{"compound": "MgAlGaSnAs4", "space_group": "No. 82", "method": "MACE-MPA-0 (machine-learned potential)", "lowest optical phonon at the zone centre (negative if imaginary) [cm⁻¹]": 72.25}
{"compound": "ZnMnSn", "space_group": "No. 129", "system": "keeping the MgMnSn lattice", "method": "DFT-HSE06", "lowest optical phonon at the zone centre (negative if imaginary) [cm⁻¹]": 56.88}